Calculated properties

thermal ALD of Ru on Ru(10-15) from Ru(EtCp)(dmpd), then O3, then H2, doses: 10 Pa for 2 s then 100 Pa for 10 s then 100 Pa for 10 s, with 5 s purges, dmpd: 2,4-dimethylpentadienyl
functional: a mean-field microkinetic model on rev-vdW-DF2 (worse than guessing on published processes)
remark: this model missed its lab check; every site acts as a step edge in the model; the precursor already loosens a ligand as it lands; the model has no sink for the precursor's carbon, so any that stays limits growth; self-limited growth
net Ru loading per cycle at T = 200 °C: 1.4 atoms/nm²
net Ru loading per cycle at T = 300 °C: 1.4 atoms/nm²
net Ru loading per cycle at T = 400 °C: 1.3 atoms/nm²